DFT results

According to r²SCAN, the (110) surface plane of monoclinic Cu3Ni7 (C2/m) (10.1 Å thick film) has a WF of 4.7 eV.
According to GGA-PBEsol, the (10-10) surface plane of hexagonal GaIr3Hf3Ge2 (P-62m) (16.9 Å thick film) has a WF of 4.1 eV.
According to WC, the (110) surface plane of orthorhombic AgAuLa2Mg4 (Amm2) (9.9 Å thick film) has a WF of 2.9 eV.
At the r²SCAN level, the (100) surface plane of tetragonal Ni2Zr2Sc (P4/mbm) (14.5 Å thick film) shows a WF of 3.8 eV.